Computed values

Task: estimate the r2SCAN+rVV10 result for LiCaAlN₂ [P2₁/c, No. 14].
Answer: calculated density 3.00 g cm⁻³, energy relative to the most stable decomposition products -27 meV atom⁻¹ and cohesion energy 4.71 eV atom⁻¹

Experiment gives MnF3 (C2/c) a density of 3.701 g/cm³ (monoclinic, VF3 type, powder, 291 K, X-ray diffraction).
Task: estimate the r2SCAN+U result for MnF₃ [C2/c, No. 15].
Answer: calculated density 3.67 g cm⁻³ and energy relative to the most stable decomposition products -93 meV atom⁻¹

Q: What does DFT (PBE) give for Rb₃BO₃ [Cmcm, No. 63]?
A: The calculated density is 3.34 g cm⁻³ and the cohesion energy is 4.39 eV atom⁻¹.

Q: What does DFT (r2SCAN) give for RbAlO₂ [Fd3̄m, No. 227]?
A: The calculated density is 3.71 g cm⁻³ and the cohesion energy is 5.27 eV atom⁻¹.

Task: estimate the DFT (PBE) result for Li₃TaO₄ [P2/c, No. 13].
Answer: calculated density 5.74 g cm⁻³, energy relative to the most stable decomposition products -45 meV atom⁻¹ and cohesion energy 5.68 eV atom⁻¹

Q: What does DFT (r2SCAN) give for Ag2NbSbO6 [Imma]?
A: The calculated density is 6.28 g cm⁻³, the energy relative to the most stable decomposition products is 39 meV atom⁻¹ and the cohesion energy is 4.76 eV atom⁻¹.

Q: What does DFT (r2SCAN) give for Sr₇PdZn [C2/m, No. 12]?
A: The calculated density is 3.26 g cm⁻³ and the cohesion energy is 2.18 eV atom⁻¹.

Task: estimate the DFT (r2SCAN) result for CeNF [P4/nmm].
Answer: calculated density 6.55 g cm⁻³, energy relative to the most stable decomposition products -60 meV atom⁻¹ and cohesion energy 6.06 eV atom⁻¹

Q: What does DFT (r2SCAN) give for Li2IrO4 [P2/c]?
A: The calculated density is 6.00 g cm⁻³ and the cohesion energy is 4.44 eV atom⁻¹.

Task: estimate the r2SCAN+U result for Cd2VO3(PO4) [P21/m].
Answer: calculated density 4.77 g cm⁻³ and energy relative to the most stable decomposition products -14 meV atom⁻¹

Task: estimate the DFT (r2SCAN) result for BaReO3Cl3 [P21].
Answer: calculated density 4.38 g cm⁻³, energy relative to the most stable decomposition products 19 meV atom⁻¹ and cohesion energy 4.76 eV atom⁻¹

Task: estimate the r2SCAN+rVV10 result for Ba₃(O₂)F₄ [C2/m, No. 12].
Answer: calculated density 5.24 g cm⁻³, energy relative to the most stable decomposition products 18 meV atom⁻¹ and cohesion energy 5.29 eV atom⁻¹

In experiments on DyCu3S3 (trigonal, P-3), the density is 5.99 g/cm³ (X-ray).
Task: estimate the DFT (r2SCAN) result for DyCu₃S₃ [R3̄, No. 148].
Answer: calculated density 6.13 g cm⁻³ and energy relative to the most stable decomposition products -3 meV atom⁻¹

Task: estimate the r2SCAN+rVV10 result for KCrCl₃ [P2/m, No. 10].
Answer: calculated density 2.18 g cm⁻³, energy relative to the most stable decomposition products 104 meV atom⁻¹ and cohesion energy 3.44 eV atom⁻¹

Task: estimate the DFT (r2SCAN) result for MnFeB₂ [P2₁/m, No. 11].
Answer: calculated density 6.67 g cm⁻³, energy relative to the most stable decomposition products 23 meV atom⁻¹, cohesion energy 5.43 eV atom⁻¹ and density of states at the Fermi level 0.41 per eV per atom

When SrCl2 (Fm-3m) is measured, the cohesive energy is 4.23 eV per atom (heats of formation). When SrCl2 (fluorite, Fm-3m) is measured, the density is 3.052 g/cm³ (300 K, X-ray density).
Task: estimate the r2SCAN+rVV10 result for SrCl₂ [P6₃mc, No. 186].
Answer: calculated density 3.09 g cm⁻³ and cohesion energy 4.37 eV atom⁻¹

Q: What does r2SCAN+rVV10 give for Ba₂LaN₂ [P6₃/mmc, No. 194]?
A: The calculated density is 5.40 g cm⁻³, the energy relative to the most stable decomposition products is 15 meV atom⁻¹, the cohesion energy is 4.64 eV atom⁻¹ and the density of states at the Fermi level is 0.40 per eV per atom.

Experimentally, HfO2 (P21/c) has a density of 10.108 g/cm³ (monoclinic, baddeleyite type, 298 K, X-ray density) and a cohesive energy of 7.6959 eV per atom (monoclinic, 0 K).
Q: What does DFT (r2SCAN) give for m-HfO₂?
A: The calculated density is 10.14 g cm⁻³, the energy relative to the most stable decomposition products is -394 meV atom⁻¹ and the cohesion energy is 7.85 eV atom⁻¹.

Q: What does DFT (r2SCAN) give for PaO₂H [Fm3̄m, No. 225]?
A: The calculated density is 11.11 g cm⁻³, the energy relative to the most stable decomposition products is 179 meV atom⁻¹ and the cohesion energy is 6.29 eV atom⁻¹.

Task: estimate the DFT (r2SCAN) result for V₅GaSb₂ [I4/mcm, No. 140].
Answer: calculated density 7.22 g cm⁻³

Q: What does DFT (r2SCAN) give for Fe3Ni3Ge2 [R3m]?
A: The calculated density is 8.67 g cm⁻³, the energy relative to the most stable decomposition products is 42 meV atom⁻¹, the cohesion energy is 4.60 eV atom⁻¹ and the density of states at the Fermi level is 0.44 per eV per atom.

Task: estimate the r2SCAN+U result for Mg₂Fe₃CrO₈ [R3̄m, No. 166].
Answer: calculated density 4.38 g cm⁻³ and energy relative to the most stable decomposition products 28 meV atom⁻¹

Task: estimate the r2SCAN+rVV10 result for CaPb₄Te₅ [I4/mmm, No. 139].
Answer: calculated density 7.39 g cm⁻³, energy relative to the most stable decomposition products 7 meV atom⁻¹ and cohesion energy 3.48 eV atom⁻¹

Q: What does DFT (PBE) give for Sc₃SiC [Pm3̄m, No. 221]?
A: The calculated density is 3.36 g cm⁻³, the energy relative to the most stable decomposition products is -53 meV atom⁻¹, the cohesion energy is 5.65 eV atom⁻¹ and the density of states at the Fermi level is 0.49 per eV per atom.

Task: estimate the DFT (PBE) result for DyRu₂Si₂ [I4/mmm, No. 139].
Answer: calculated density 8.36 g cm⁻³, energy relative to the most stable decomposition products -152 meV atom⁻¹ and density of states at the Fermi level 0.48 per eV per atom

Q: What does DFT (r2SCAN) give for BaLaNiO₄ [I4mm, No. 107]?
A: The calculated density is 6.86 g cm⁻³, the energy relative to the most stable decomposition products is 27 meV atom⁻¹, the cohesion energy is 5.72 eV atom⁻¹ and the density of states at the Fermi level is 0.11 per eV per atom.

Q: What does r2SCAN+U give for Li₃CrF₆ [P3̄1c, No. 163]?
A: The calculated density is 3.07 g cm⁻³ and the energy relative to the most stable decomposition products is 10 meV atom⁻¹.

Q: What does DFT (PBE) give for La₂Sc₂Pd₉Al₆ [R3̄m, No. 166]?
A: The calculated density is 7.35 g cm⁻³, the cohesion energy is 4.55 eV atom⁻¹ and the density of states at the Fermi level is 0.50 per eV per atom.

Q: What does DFT (r2SCAN) give for TiMnRuSb [F-43m]?
A: The calculated density is 9.33 g cm⁻³, the energy relative to the most stable decomposition products is 204 meV atom⁻¹ and the cohesion energy is 4.52 eV atom⁻¹.

Q: What does r2SCAN+D3 give for CdHfTeO₆ [R3, No. 146]?
A: The calculated density is 7.45 g cm⁻³ and the energy relative to the most stable decomposition products is 35 meV atom⁻¹.

Q: What does DFT (r2SCAN) give for PdPt2Hg [R-3m] (no spin)?
A: The calculated density is 17.72 g cm⁻³, the cohesion energy is 3.94 eV atom⁻¹ and the density of states at the Fermi level is 1.031 per eV per atom.

Q: What does DFT (PBE) give for Tl₂PdPtF₆ [Fm3̄m, No. 225]?
A: The calculated density is 8.04 g cm⁻³, the energy relative to the most stable decomposition products is 110 meV atom⁻¹, the cohesion energy is 3.34 eV atom⁻¹ and the density of states at the Fermi level is 0.19 per eV per atom.